Cr₂SeSI₂ (#11), transition: Curie / HSE06 fit to orders / mean-field Curie temperature from HSE06 energy mapping: 310 K / Curie-Weiss temperature from HSE06 energy mapping: 309 K / spin-wave bandwidth (HSE06, total-energy mapping): 79 meV / magnon stiffness by total-energy mapping with HSE06: 90 meV Å²
Ba₄Mn₂TaSbO₁₁F (#107) / r2SCAN / E_form: -2.82 eV atom⁻¹
V9Cr3Ni4 (P4/mmm) / r2SCAN / shear elastic modulus: 69 GPa / Young's modulus of elasticity: 181 GPa
Nd2CoMnO6 (C2/c) / r2SCAN+U / E_form: -2.78 eV atom⁻¹
CuSe (P-3m1) / r2SCAN / magnetic moment per atom: 0.00 Bohr magnetons per atom
Pd6CuCd5 (Immm) / r2SCAN / magnetic moment per atom: 0.00 Bohr magnetons per atom
Cs₄Ag₂VPS₈ (#1) / HSE06 / E_form: -0.98 eV atom⁻¹
Ba₃BiSnO₄ (#63) / r2SCAN / average volume per atom: 21.6 Å³ per atom